{"formula": "orthorhombic CaO3", "sg": "Aea2", "case": "at T = 300 K", "xc": "r2SCAN meta-GGA", "lattice thermal conductivity [W/(m K)]": 3.8, "isotopically pure lattice thermal conductivity [W/(m K)]": 3.9, "lattice thermal conductivity in 100 nm grains [W/(m K)]": 3.2, "lattice thermal diffusivity [mm²/s]": 1.5, "heat capacity weighted anharmonic linewidth percent of frequency": 3.2}
{"formula": "rhombohedral CrO6TiV2", "sg": "R3", "xc": "r2SCAN meta-GGA", "slowest magnon speed [km/s]": 17}
{"formula": "monoclinic DyNbO6Sr2", "sg": "P21/c", "case": "Dy_Nb center, growth conditions giving the lowest defect formation energy", "xc": "r2SCAN with HSE06 band edges", "remark": "further charges may be stable", "formation energy with Fermi level in mid gap [eV]": 0.94}
{"formula": "tetragonal Au2SnY5", "sg": "I4/mcm", "case": "197Au Mössbauer spectrum", "xc": "r2SCAN meta-GGA", "quadrupole splitting (Au) [mm/s]": 1.28, "field gradient Vzz (Au) [×10²¹ V/m²]": 11.9, "field gradient's asymmetry (Au)": 0.24}
{"formula": "orthorhombic GeS4Sc2", "sg": "Pnma", "xc": "r2SCAN+SOC", "undoped Seebeck coefficient (a, 600 K) [μV/K]": -705, "undoped Seebeck coefficient (b, 600 K) [μV/K]": 200, "undoped Seebeck coefficient (b, 900 K) [μV/K]": 30}
{"formula": "tetragonal AlIr2Ti", "sg": "I4/mmm", "case": "193Ir Mössbauer spectrum", "xc": "r2SCAN meta-GGA", "quadrupole splitting (Ir) [mm/s]": 1.93, "field gradient Vzz (Ir) [×10²¹ V/m²]": 12.5, "field gradient's asymmetry (Ir)": 0.00}
{"formula": "orthorhombic BaCuScSe3", "sg": "Cmcm", "xc": "HSE06+SOC", "undoped conductivity over relaxation time (a, 600 K) [×10¹⁸ per Ω m s]": 9.1e-06, "undoped conductivity over relaxation time (b, 600 K) [×10¹⁸ per Ω m s]": 3.2e-06, "undoped conductivity over relaxation time (c, 600 K) [×10¹⁸ per Ω m s]": 4.3e-06}
{"formula": "orthorhombic C15H9N", "sg": "Fdd2", "xc": "r2SCAN+rVV10 shifted to the HSE06 gap", "Abbe number": 7.7}
{"formula": "cubic As12Os4Th", "sg": "Im-3", "case": "at T = 300 K", "xc": "r2SCAN meta-GGA", "frequency below which heat is carried in 100 nm grains (50%) [cm-1]": 85, "frequency below which heat is carried in 100 nm grains (90%) [cm-1]": 219}
{"formula": "2D heterostructure PbBi2Te4/ZrSeS", "xc": "r2SCAN+rVV10 with HSE06 band edges", "electron barrier from the lower sheet into the upper [eV]": -0.281}
{"formula": "cubic AlFeIrV", "sg": "F-43m", "case": "193Ir Mössbauer spectrum", "xc": "r2SCAN meta-GGA", "quadrupole splitting (Ir) [mm/s]": -0.17, "field gradient Vzz (Ir) [×10²¹ V/m²]": -1.12, "field gradient's asymmetry (Ir)": 0.00}
{"formula": "hexagonal Mg2O8Ti3", "sg": "P63mc", "case": "Nb_Ti center", "xc": "DD-RSH-CAM", "remark": "further charges may be stable", "transition level below conduction band (+1/0) [eV]": 1.21}
{"formula": "I4/mmm Bi2O2Te(112) on P42/nmc ZrO2(001)", "xc": "r2SCAN+rVV10", "interface dipole [eV]": -0.34}
{"formula": "monoclinic CrCsP2S7", "sg": "C2", "case": "at T = 300 K", "xc": "r2SCAN meta-GGA", "lattice thermal conductivity within one 100 nm grain (a) [W/(m K)]": 1.4, "lattice thermal conductivity within one 100 nm grain (b) [W/(m K)]": 0.73, "lattice thermal conductivity within one 100 nm grain (c) [W/(m K)]": 0.20}
{"formula": "monoclinic Au6Ba2SbSn", "sg": "C2/m", "xc": "r2SCAN meta-GGA", "field gradient's asymmetry (Ba)": 0.13}
{"formula": "Eu2PdAuIn4", "sg": "Amm2", "xc": "r2SCAN meta-GGA", "field gradient Vzz (Au) [×10²¹ V/m²]": -8.39, "field gradient's asymmetry (Au)": 0.27}
{"formula": "orthorhombic CrCuPt2", "sg": "Pmmm", "xc": "r2SCAN+SOC", "magnetic anisotropy constant [MJ/m³]": 2.62, "magnetic anisotropy energy [meV per magnetic atom]": 0.91}
{"formula": "Ag2BiF6", "sg": "Pmn21", "xc": "r2SCAN meta-GGA", "magnetic moment [μB per atom]": 0.11}
{"formula": "HgCd3Se4", "sg": "Pmn21", "xc": "r2SCAN+rVV10", "field gradient Vzz (Hg) [×10²¹ V/m²]": -0.32, "field gradient's asymmetry (Hg)": 0.42, "quadrupole coupling size (Hg) [MHz]": 3.02, "highest NQR line (Hg) [MHz]": 1.55}
{"formula": "orthorhombic CoNiY", "sg": "Imma", "xc": "r2SCAN+SOC", "magnetic anisotropy constant [MJ/m³]": 0.26, "magnetic anisotropy energy [meV per magnetic atom]": 0.073}
{"formula": "TaN on Ga2AsSb(110)", "xc": "r2SCAN meta-GGA", "interface energy [J/m²]": 0.82}
{"formula": "2D heterostructure PbBi2Te4/GaTe", "xc": "r2SCAN+rVV10 with HSE06 band edges", "electron barrier from the lower sheet into the upper [eV]": -1.476}
{"formula": "Mg(V0.875Al0.125)2O4", "sg": "I41/a", "case": "random alloy", "xc": "r2SCAN+U", "net spin moment [μB/atom]": 0.00}
{"formula": "bilayer LuSBr", "xc": "r2SCAN+rVV10", "normal stiffness [GPa/nm]": 24.6, "shear stiffness [GPa/nm]": 19.2, "gap between the layers' outermost nuclei [Å]": 2.016}